Calculated properties

## Mg4Ba2P2SbAs in I4mm
SevenNet-l3i5 (machine-learned potential) results
energy of formation: -0.84 eV per atom

## AgCaSb in F-43m
RPA@r2SCAN results
energy of formation: -0.69 eV per atom

## MoTiCN in P-3m1
PET-MAD-S 1.6 (machine-learned potential) results
energy of formation: -0.83 eV per atom

## Ag2MgSiSe4 in I-42m
r2SCAN results
energy of formation: -0.58 eV per atom

## Sn4PbSe5 in C2/m
PET-MAD-S 1.6 (machine-learned potential) results
energy of formation: -0.47 eV per atom

## GaZnHf4N2 in P-6m2
HSE06 results
energy of formation: -1.08 eV per atom

## B5P3BiSb in R3m
OFR2 results
remark: doubtful: it includes the strain energy of another functional's geometry
energy of formation: 0.13 eV per atom

## RuPdSi in F-43m
LDA results
energy of formation: -0.44 eV per atom

## BiScS2 in P1
HSE06 results
energy of formation: -1.37 eV per atom

## Cs3FrAt4 in Im-3m
SCAN+rVV10 results
energy of formation: -1.74 eV per atom

## TaNb2As5 in Cmc21
PBEsol results
energy of formation: -0.22 eV per atom

## CaSr2Se3 in P-3m1
PBEsol results
energy of formation: -2.05 eV per atom

## AlSc4N5 in Immm
PBEsol results
energy of formation: -1.88 eV per atom

## Au4KCs3 in Pm-3m
HSE06 results
energy of formation: -0.23 eV per atom

## NbSi5C6 in P3m1
rSCAN results
remark: doubtful: it includes the strain energy of another functional's geometry
energy of formation: -0.18 eV per atom

## HfNb2Pt in P42/mmc
LDA results
energy of formation: -0.50 eV per atom